Calculated properties

| formula | symmetry | functional | result |
|---|---|---|---|
| Co₂YSiC | Cmcm, orthorhombic | DFT (r2SCAN) | Y 4d contribution to N(EF) in states per eV per Y atom 0.21; Co 3d contribution to N(EF) in states per eV per Co atom 0.52; Si 3p contribution to N(EF) in states per eV per Si atom 0.13; C 2p contribution to N(EF) in states per eV per C atom 0.18 |
| scandium hafnium nitride (Sc₂Hf₃N₄) | P3̄m1, trigonal | DFT (r2SCAN) | Sc 3d contribution to N(EF) in states per eV per Sc atom 0.22; Hf 5d contribution to N(EF) in states per eV per Hf atom 0.64; N 2p contribution to N(EF) in states per eV per N atom 0.095 |